Computed values

Task: estimate the PBE0-D3(BJ) result for gaseous [CdCl2]2.
Answer: shortest Cd–Cl bond distance between the central atom and a ligand 2.289 Å, largest Cd-Cl separation between central Cd and a ligand Cl 2.487 Å, intrinsic atomic orbital partial charge on the central cadmium 1.37 e, Bader charge of the central Cd atom 1.13 e and d(M···M), M = central atom 3.533 Å